Co(0001) with an adatom, added Co atom (originally bonded to 3 Co) carrying 2 hfac, 1.31 nm² cell / r2SCAN+rVV10 (remark: crowded by its periodic images) / QTAIM charge of the Co atom: 1.03 e / sum of the Bader charges of the ligands: -3.41 e / displacement of the Co atom away from the surface: 0.19 angstrom / shortest Co-surface bond distance, d_min: 2.34 angstrom / remaining back-bond count of the Co atom to the surface: 4